DFT results

InGaZnO4 in the amorphous phase, O atom (bonded to 1 In, 2 Ga and 1 Zn; 3.43 Å from the defect) at interstitial H (charge +1; as a hydroxyl; nearest metals Ga at 2.4 Å, Zn at 2.4 Å, Zn at 2.5 Å, Zn at 2.8 Å and Ga at 2.9 Å) by r2SCAN meta-GGA (remark: not checked against measurements; a learned potential made the glass; without the cell's charged background, about 0.2 eV higher per unit of positive charge; with the core hole its sign may differ) → O 1s binding energy shift in the initial-state approximation, relative to the O mean in the pristine film 1.06 eV, defect-induced initial-state shift in the O 1s binding energy of the same atom 0.61 eV